[DFT-r2SCAN] CaGe2NbO7 (C2): avg. on-site spring constant k of Ca = 131 N/m, avg. on-site spring constant k of Ge = 568 N/m, avg. on-site spring constant k of Nb = 392 N/m, avg. on-site spring constant k of O = 252 N/m
[r2SCAN+rVV10] NiGa2S4 (P-3m1): avg. on-site spring constant k of Ni = 116 N/m, avg. on-site spring constant k of Ga = 186 N/m, avg. on-site spring constant k of S = 157 N/m